DFT results

Task: estimate the r²SCAN result for MoW3 in Immm (+1% biaxial strain in the (010) plane).
Answer: distance from Mo to its farthest first-shell neighbor 2.768 Å and strain perpendicular to the (010) plane -0.811 %

Task: estimate the GGA-PBEsol result for Cd3ZnS3Te in Pm, monoclinic (-0.5% biaxial strain in the (010) plane).
Answer: strain energy 0.336 meV atom⁻¹ and average in-plane stress (tensile positive) -0.423 GPa

Q: What does GGA-PBEsol give for Mg4YSc3Ir2 in Amm2?
A: The density of electronic states g(E) within roughly 0.2 eV on either side of the Fermi level is 0.523 states/eV per atom.

Q: What does WC give for Sc6SiGeC2 in Fm-3m, cubic (+1.6% biaxial strain in the (001) plane, other dimensions held)?
A: The density of electronic states g(E) within roughly 0.2 eV on either side of the Fermi level is 0.495 states/eV per atom.

Q: What does DFT-LDA give for Na3TeF in Pm-3m, cubic?
A: The computed lowest direct bandgap is 2.580 eV.

Task: estimate the MACE-MPA-0 (machine-learned potential) result for delafossite YCuO2 in R-3m (+2% biaxial strain in the (11-20) plane).
Answer: cell volume per atom 16.3 A^3/atom

Q: What does HSE give for Sc2O2S in P-3m1?
A: The computed lowest direct bandgap is 3.947 eV.

Q: What does MS-B86bl give for Ca2Si3 in C2/m, monoclinic?
A: The computed band gap is 0.00 eV.

Task: estimate the DFT-LDA result for Ba2ZnCdSn2 in C2/m.
Answer: density of electronic states g(E) within roughly 0.4 eV on either side of the Fermi level 0.339 states/eV per atom

Task: estimate the r²SCAN result for CuSiSbS in R3m.
Answer: effective mass of electrons 0.23 m_0

Task: estimate the HSE result for Mg2HgO3 in P42/mmc, tetragonal.
Answer: effective mass of electrons 0.35 m_0

Q: What does HSE03 give for InVO2 in R-3m (+4.5% shear strain between [0001] and [1-100])?
A: The computed band gap is 0.00 eV.

Task: estimate the r²SCAN result for VNO in P21/c, monoclinic (remark: without LO-TO splitting).
Answer: highest-frequency Γ mode without LO–TO splitting 798 cm^-1

Task: estimate the PET-MAD-S 1.6+D3(BJ) (machine-learned potential) result for InGaSTe in P-3m1 (remark: without LO-TO splitting).
Answer: highest-frequency Γ mode without LO–TO splitting 290 cm^-1

Task: estimate the rVV10 result for C3ClN in P21/m, monoclinic.
Answer: lowest zone-center optical phonon frequency (negative if imaginary) 48.56 cm^-1

Task: estimate the DFT-LDA result for In2PbGeTe2 in Cm, monoclinic (+1% biaxial strain in the (001) plane).
Answer: cell volume per atom 33.8 A^3/atom